Computed values

- amorphous InGaZnO4 (a-InGaZnO4), In atom (bonded to 5 O and 1 H; to 6 O without the defect; 1.85 Å from the defect) at interstitial H (charge -1; as H on metal; nearest metals Zn at 1.7 Å, In at 1.8 Å, Ga at 2.9 Å, Zn at 3.0 Å and In at 3.2 Å): r2SCAN meta-GGA (remark: such values missed their lab check, which had only other elements; a learned potential made the glass; usually not the lowest form at this charge; includes a lasting rearrangement of the glass) quadrupole coupling C_Q of ¹¹⁵In 98 MHz, field-gradient asymmetry η 0.25